rev-vdW-DF2 run on ScPtAg (P4/nmm, tetragonal) (remark: doubtful: it includes the strain energy of another functional's geometry) finished: formation enthalpy = -0.73 eV atom⁻¹
MACE-MPA-0 (machine-learned potential) run on Ta2Pd4Au3 (C2/m, monoclinic) finished: formation enthalpy = -0.29 eV atom⁻¹
DFT-PBEsol run on Zr2O (P-3m1, trigonal) finished: formation enthalpy = -1.85 eV atom⁻¹
DFT (LDA) run on Hf4PtS10 (C2/m, monoclinic) (remark: doubtful: it includes the strain energy of another functional's geometry) finished: formation enthalpy = -1.42 eV atom⁻¹
PET-OMat-S (machine-learned potential) run on GaAlS3 (Pnma) finished: formation enthalpy = -0.88 eV atom⁻¹
SG4 run on V4Pd (Fmmm, orthorhombic) (remark: doubtful: it includes the strain energy of another functional's geometry) finished: formation enthalpy = -0.09 eV atom⁻¹
DFT-PBEsol run on V3C2 (Cmcm, orthorhombic) finished: formation enthalpy = -0.60 eV atom⁻¹
DFT-PBEsol run on CaCoMnGe2 (I-4m2, tetragonal) finished: formation enthalpy = -0.43 eV atom⁻¹
r²SCAN+D3(BJ) run on NbTe2Se (Pm) finished: formation enthalpy = -0.49 eV atom⁻¹
DFT (LDA) run on SnSi6C (Cm, monoclinic) (remark: doubtful: it includes the strain energy of another functional's geometry) finished: formation enthalpy = 0.22 eV atom⁻¹
hybrid DFT (HSE06) run on Y3C2 (P-3m1, trigonal) (remark: doubtful: it includes the strain energy of another functional's geometry) finished: formation enthalpy = -0.41 eV atom⁻¹
r²SCAN+rVV10 run on HfNiAuAl (P-3m1, trigonal) finished: formation enthalpy = -0.61 eV atom⁻¹